Task: estimate the r2SCAN meta-GGA result for Mg₈PdAg₂ (C2/m, monoclinic).
Answer: average Bader volume of Mg 8.2 Å3, average Bader volume of Pd 54.0 Å3 and average Bader volume of Ag 48.5 Å3

Q: What does r2SCAN+rVV10 give for C5H10CuO6 (P21)?
A: The average Bader volume of Cu is 10.0 Å3, the average Bader volume of H is 4.4 Å3, the average Bader volume of C is 6.9 Å3 and the average Bader volume of O is 15.3 Å3.

Task: estimate the r2SCAN meta-GGA result for Ti₅NbBi₂ (P4̄m2, tetragonal).
Answer: average Bader volume of Ti 14.2 Å3, average Bader volume of Nb 21.8 Å3 and average Bader volume of Bi 29.0 Å3

Q: What does r2SCAN meta-GGA give for Ba₂Sr₈Ir (C2/m, monoclinic)?
A: The average Bader volume of Ba is 47.0 Å3, the average Bader volume of Sr is 56.4 Å3 and the average Bader volume of Ir is 57.7 Å3.

Q: What does r2SCAN meta-GGA give for SrYMg₂ (P4/mmm, tetragonal)?
A: The average Bader volume of Sr is 23.3 Å3, the average Bader volume of Y is 27.0 Å3 and the average Bader volume of Mg is 38.0 Å3.

Q: What does r2SCAN+rVV10 give for La₅PdSe₄ (I4/mmm, tetragonal)?
A: The average Bader volume of La is 23.4 Å3, the average Bader volume of Pd is 33.6 Å3 and the average Bader volume of Se is 32.5 Å3.

Q: What does r2SCAN meta-GGA give for TlPO₃ (thallium metaphosphate) (P4̄2₁c, tetragonal)?
A: The average Bader volume of Tl is 29.1 Å3, the average Bader volume of P is 2.9 Å3 and the average Bader volume of O is 16.2 Å3.

Q: What does r2SCAN meta-GGA give for Co4Pd3 (I4/mmm)?
A: The average Bader volume of Co is 11.0 Å3 and the average Bader volume of Pd is 15.0 Å3.

Q: What does r2SCAN meta-GGA give for NiAl₂Si (P3̄m1, trigonal)?
A: The average Bader volume of Ni is 21.4 Å3, the average Bader volume of Al is 7.7 Å3 and the average Bader volume of Si is 23.6 Å3.

Task: estimate the r2SCAN meta-GGA result for Sr3CuPtO6 (C2/c).
Answer: average Bader volume of Sr 16.1 Å3, average Bader volume of Cu 11.7 Å3, average Bader volume of Pt 12.0 Å3 and average Bader volume of O 13.3 Å3

Task: estimate the r2SCAN+rVV10 result for BiSe₂ (bismuth diselenide) (C2/m, monoclinic).
Answer: average Bader volume of Bi 24.3 Å3 and average Bader volume of Se 29.6 Å3

Q: What does r2SCAN+rVV10 give for KBa3NpS6 (R-3c)?
A: The average Bader volume of K is 20.6 Å3, the average Bader volume of Ba is 27.4 Å3, the average Bader volume of Np is 17.7 Å3 and the average Bader volume of S is 32.7 Å3.

Task: estimate the r2SCAN meta-GGA result for M'-type gadolinium tantalate.
Answer: average Bader volume of Gd 13.8 Å3, average Bader volume of Ta 9.5 Å3 and average Bader volume of O 13.1 Å3

Q: What does r2SCAN meta-GGA give for Zn₆Ga₂Al (C2/m, monoclinic)?
A: The average Bader volume of Zn is 15.9 Å3, the average Bader volume of Ga is 20.1 Å3 and the average Bader volume of Al is 12.0 Å3.

Q: What does r2SCAN+rVV10 give for Cs₆IBr₅ (C2/m, monoclinic)?
A: The average Bader volume of Cs is 41.3 Å3, the average Bader volume of I is 61.4 Å3 and the average Bader volume of Br is 49.1 Å3.

Q: What does r2SCAN meta-GGA give for RbLaTe₂O₈ (C2/c, monoclinic)?
A: The average Bader volume of Rb is 23.8 Å3, the average Bader volume of La is 18.2 Å3, the average Bader volume of Te is 8.9 Å3 and the average Bader volume of O is 14.1 Å3.

Task: estimate the r2SCAN meta-GGA result for Nb₅Ru₁₀ZnB₄ (P4/m, tetragonal).
Answer: average Bader volume of Nb 12.7 Å3, average Bader volume of Ru 15.7 Å3, average Bader volume of Zn 11.1 Å3 and average Bader volume of B 7.2 Å3

Task: estimate the r2SCAN meta-GGA result for Li₂Ca₄Si₄O₁₃ (P1̄, triclinic).
Answer: average Bader volume of Li 3.3 Å3, average Bader volume of Ca 11.9 Å3, average Bader volume of Si 2.8 Å3 and average Bader volume of O 16.7 Å3

Task: estimate the r2SCAN meta-GGA result for MgHfAgAu (F4̄3m, cubic).
Answer: average Bader volume of Mg 5.8 Å3, average Bader volume of Hf 14.7 Å3, average Bader volume of Ag 23.7 Å3 and average Bader volume of Au 29.3 Å3

Q: What does r2SCAN meta-GGA give for ScMo₂ (P6₃/mmc, hexagonal)?
A: The average Bader volume of Sc is 11.4 Å3 and the average Bader volume of Mo is 21.4 Å3.

Q: What does r2SCAN meta-GGA give for Mg2Fe3As (R-3m)?
A: The average Bader volume of Mg is 5.9 Å3, the average Bader volume of Fe is 17.8 Å3 and the average Bader volume of As is 22.0 Å3.

Task: estimate the r2SCAN meta-GGA result for RuSeS (P2₁3, cubic).
Answer: average Bader volume of Ru 14.5 Å3, average Bader volume of Se 17.9 Å3 and average Bader volume of S 16.5 Å3

Q: What does r2SCAN meta-GGA give for ZrTi₂Ni₂Pd₂As₄ (Pm, monoclinic)?
A: The average Bader volume of Zr is 13.5 Å3, the average Bader volume of Ti is 10.4 Å3, the average Bader volume of Ni is 12.7 Å3, the average Bader volume of Pd is 18.4 Å3 and the average Bader volume of As is 20.4 Å3.

Task: estimate the r2SCAN+rVV10 result for Y8CP3Te4 (R-3m).
Answer: average Bader volume of Y 15.8 Å3, average Bader volume of C 23.8 Å3, average Bader volume of P 31.0 Å3 and average Bader volume of Te 38.6 Å3

Q: What does r2SCAN meta-GGA give for Y₅In₃ (P6₃/mcm, hexagonal)?
A: The average Bader volume of Y is 21.3 Å3 and the average Bader volume of In is 43.0 Å3.

Task: estimate the r2SCAN meta-GGA result for LaZn₃P₃ (P6₃/mmc, hexagonal).
Answer: average Bader volume of La 20.9 Å3, average Bader volume of Zn 14.8 Å3 and average Bader volume of P 26.0 Å3

Task: estimate the r2SCAN meta-GGA result for SrEu2Al2Ge4 (C2/m).
Answer: average Bader volume of Sr 20.2 Å3, average Bader volume of Eu 20.8 Å3, average Bader volume of Al 10.5 Å3 and average Bader volume of Ge 32.0 Å3

Task: estimate the r2SCAN meta-GGA result for Au2InBi (Pmmn).
Answer: average Bader volume of Au 24.2 Å3, average Bader volume of In 20.3 Å3 and average Bader volume of Bi 27.5 Å3

Q: What does r2SCAN meta-GGA give for Y2CoSn4 (Amm2)?
A: The average Bader volume of Y is 17.4 Å3, the average Bader volume of Co is 16.1 Å3 and the average Bader volume of Sn is 28.8 Å3.

Q: What does r2SCAN meta-GGA give for Ba₇In(BO₃)₆ (R3̄, rhombohedral)?
A: The average Bader volume of Ba is 24.1 Å3, the average Bader volume of In is 11.7 Å3, the average Bader volume of B is 1.7 Å3 and the average Bader volume of O is 16.2 Å3.

Task: estimate the r2SCAN meta-GGA result for RbLi₂(OH)₃ (P2₁/m, monoclinic).
Answer: average Bader volume of Rb 23.7 Å3, average Bader volume of Li 3.0 Å3, average Bader volume of O 18.0 Å3 and average Bader volume of H 2.4 Å3

Q: What does r2SCAN meta-GGA give for Hf₅Fe₆Al (Immm, orthorhombic)?
A: The average Bader volume of Hf is 13.2 Å3, the average Bader volume of Fe is 16.7 Å3 and the average Bader volume of Al is 9.0 Å3.